First-principles data

Within MACE-MPA-0 (machine-learned potential), a neutral V vacancy (site 4 of 5) in V12Pt3As (Pmmm) (32-atom cell, from the pure elements) is found to have a ΔE$_f$ of 2.03 eV.
$\mathrm{V_{Sb}}^{×}$ in Sc$_4$SbTe$_3$ (No. 65) (32-atom supercell, elemental reference states) was studied in DFT (r2SCAN), where its ΔE$_f$ equals 2.92 eV.
$\mathrm{Sn_{i}}^{×}$ in SrMg$_2$Ag$_2$Sn$_2$ (No. 166) (28-atom supercell, elemental reference states) was studied in SevenNet-l3i5 (machine-learned potential), where its ΔE$_f$ equals 0.96 eV.
Within hybrid DFT (HSE06), a neutral Pd vacancy (next to 4 Hf and 8 Pd) in HfPd5Cu2 (C2/m) (32-atom cell, from the pure elements) (remark: doubtful: it includes the strain energy of another functional's geometry) is found to have a ΔE$_f$ of 2.28 eV.
Within DFT (r2SCAN), a neutral P vacancy (site 1 of 3) in In3P2As (Pmm2) (24-atom cell, from the pure elements) is found to have a ΔE$_f$ of 2.78 eV.
$\mathrm{V_{Al}}^{×}$ (next to 6 Al, 3 Cu and 3 Pt) in Pt$_2$Cu$_3$Al$_2$ (No. 160) (28-atom supercell, elemental reference states) was studied in DFT (r2SCAN), where its ΔE$_f$ equals 1.41 eV.
Within hybrid DFT (HSE06), $\mathrm{Cd_{La}}^{×}$ in La$_3$CdAlS$_7$ (No. 173) (24-atom supercell, elemental reference states) (remark: doubtful: it includes the strain energy of another functional's geometry) is found to have a ΔE$_f$ of 6.97 eV.
A neutral Sn interstitial in InSnSe3 (P-1) (30-atom cell, from the pure elements) was studied in DFT (r2SCAN), where its ΔE$_f$ equals -0.27 eV.
Within r2SCAN+D3(BJ), $\mathrm{V_{Ti}}^{×}$ (site 3 of 3) in H$_2$Ti$_6$O$_{13}$ (No. 12) (42-atom supercell, elemental reference states) (remark: doubtful: it includes the strain energy of another functional's geometry) is found to have a ΔE$_f$ of 13.75 eV.
$\mathrm{V_{C}}^{×}$ in Ti$_2$CF$_2$ (No. 164) (35-atom supercell, elemental reference states) was studied in PET-MAD-S 1.6 (machine-learned potential) (remark: doubtful: it includes the strain energy of another functional's geometry), where its ΔE$_f$ equals 2.67 eV.
Within MACE-MPA-0 (machine-learned potential), $\mathrm{Mn_{Ge}}^{×}$ (site 1 of 3) in HfMn$_6$Ge$_6$ (No. 191) (39-atom supercell, elemental reference states) is found to have a ΔE$_f$ of 0.90 eV.
$\mathrm{V_{Rb}}^{×}$ (site 1 of 3) in CsRb$_3$Cd$_2$Sn$_2$ (No. 6) (32-atom supercell, elemental reference states) was studied in DFT-PBEsol, where its ΔE$_f$ equals 1.15 eV.
Within DFT (r2SCAN), $\mathrm{V_{N}}^{×}$ (3-fold site) in NaHCN$_2$ (No. 57) (40-atom supercell, elemental reference states) is found to have a ΔE$_f$ of 3.02 eV.
A neutral Si interstitial in Si5C (P2/m) (24-atom cell, C-rich) was studied in DFT (r2SCAN), where its ΔE$_f$ equals 1.66 eV.
Within hybrid DFT (HSE06), $\mathrm{V_{Gd}}^{×}$ in GdPd$_2$O$_4$ (No. 88) (28-atom supercell, elemental reference states) (remark: doubtful: it includes the strain energy of another functional's geometry) is found to have a ΔE$_f$ of 13.11 eV.
Within AM05, a neutral Sn interstitial in ZnSnSi2O7 (C2/c) (44-atom cell, from the pure elements) (remark: doubtful: it includes the strain energy of another functional's geometry) is found to have a ΔE$_f$ of 4.02 eV.
Within optB88-vdW, $\mathrm{Li_{i}}^{×}$ in HfZr$_3$Se$_8$ (No. 166) (24-atom supercell, elemental reference states) (remark: doubtful: it includes the strain energy of another functional's geometry) is found to have a ΔE$_f$ of -1.85 eV.
Within PET-MAD-S 1.6 (machine-learned potential), $\mathrm{V_{As}}^{×}$ in Ag$_2$SnAsSe$_4$ (No. 1) (32-atom supercell, elemental reference states) is found to have a ΔE$_f$ of 0.58 eV.
$\mathrm{V_{Cu}}^{×}$ in SrCuGe (No. 187) (24-atom supercell, elemental reference states) was studied in r2SCAN+D3(BJ)-ATM+SOC (remark: doubtful), where its ΔE$_f$ equals 0.97 eV.
A neutral Hf vacancy (site 1 of 2) in BaHf4S8 (R-3m) (26-atom cell, from the pure elements) was studied in hybrid DFT (HSE06) (remark: doubtful: it includes the strain energy of another functional's geometry), where its ΔE$_f$ equals 5.11 eV.
Within SevenNet-0 (machine-learned potential), a neutral Mo vacancy in MoCo2Ni (I4/mmm) (32-atom cell, from the pure elements) (remark: doubtful: the cells may differ in a second way, such as a distortion that only some of them made, so their differences needn't come from the stated change) is found to have a ΔE$_f$ of 2.25 eV.
Within DFT (r2SCAN), $\mathrm{V_{Ti}}^{×}$ (site 2 of 2) in MgZrTiO$_5$ (No. 8) (48-atom supercell, elemental reference states) is found to have a ΔE$_f$ of 13.09 eV.
Within DFT-PBEsol, a neutral Sb-on-As antisite (site 3 of 3) in In8As7Sb (P-4m2) (32-atom cell, from the pure elements) is found to have a ΔE$_f$ of 0.33 eV.
Within r2SCAN+rVV10, $\mathrm{O_{i}}^{×}$ in TlMnAlF$_6$ (No. 149) (27-atom supercell, elemental reference states) is found to have a ΔE$_f$ of 0.69 eV.